DFT results

c-SrTiO3:Sb (Pm-3m) with Sb_Ti on 6.25% of Ti sites, 1.0×10²¹ cm⁻³, periodically repeated neutral dopants, lattice constants fixed at the undoped r2SCAN values, no SOC / TASK on r2SCAN geometries (remark: not checked against measurements; forms that distort the whole host were lower) / Fermi energy measured from the bottom of the conduction band: 0.142 eV
F-43m BAs containing 5.7×10²⁰ cm⁻³ of Si_B defects (1.56% of B sites), periodically repeated neutral dopants, lattice constants fixed at the undoped r2SCAN values, no SOC / r²SCAN (remark: not checked against measurements) / Fermi energy above the conduction band edge for jellium doping of the pure host to the same electron density: 0.199 eV